HSE06@PBE run on Ag1 In1 S1 Te1 in #24 finished: calculated band gap = 1.0 eV
PBE+D3(BJ) run on Nb1 S3 Se1 W1 in #156, -2% biaxial strain in the (0001) plane finished: strain normal to the (0001) plane = 0.681 %
MACE-MPA-0 (machine-learned potential) run on Pb1 Se5 Zn4 in #139, at 1.5 GPa finished: volume = 21 Å³ per atom
GFN1-xTB (tight binding) run on tungsten disulfide (WS₂), atomically thin sheet, +2% biaxial strain in its plane finished: energy relative to the unstrained cell = 9.974 meV/atom, mean in-plane stress, positive in tension = 2.586 N/m
rev-vdW-DF2 run on Ge4 S1 Se3 in #6, +3.6% biaxial strain in the (001) plane finished: volume = 24 Å³ per atom
GGA-PBEsol run on Hf1 O8 Si3 in #71 finished: hole mass (harmonic mean over directions) = 1.529 m_e
LDA run on Co1 Ni3 Si8 in #123, +2% biaxial strain in the (001) plane finished: density of states within about 0.4 eV of the Fermi level = 0.231 states/eV per atom
GFN1-xTB (tight binding) run on C1 Ge5 Sn2 in #160 finished: volume = 23 Å³ per atom